formula & space group & system & theory & result \\
\hline
Au3Cu7 & C2/m & uniaxially strained by +1.2% along [100] & r²SCAN & longest distance from Au to its first shell of neighbours 2.814 Å; mean transverse strain -0.440 % \\
Au4Ti & Pnma & ε_biax = +0.75% in the (001) plane & r²SCAN & longest distance from Au to its first shell of neighbours 3.003 Å; strain normal to the (001) plane -0.637 % \\
Au8InSn2 & C2/m & -1.5% biaxial strain in the (001) plane & GGA-PBEsol & longest distance from Au to its first shell of neighbours 3.321 Å; strain normal to the (001) plane 3.132 % \\
LaAuO2 & Pnnm & - & HSE06 & longest distance from Au to its first shell of neighbours 2.000 Å \\